First-principles data

Q: What does HSE06 give for an adatom of Si on free-standing monolayer 1T-SnS2 (remark: the same atoms are lower as another defect; such sites, shapes and spins missed their lab check)?
A: The height of the Si atom above the outermost atomic plane (q = +1) is 0.22 angstrom, the Bader charge of the Si atom in charge state +1 is 1.42 e, the spin magnetic moment per supercell, charge state 0 is 0.0 μ_B, the separation between the Si atom and its closest neighbour, S, for q = 0 is 2.52 angstrom, the height of the Si atom above the outermost atomic plane (q = 0) is 0.70 angstrom and the Bader charge of the Si atom in charge state 0 is 0.83 e.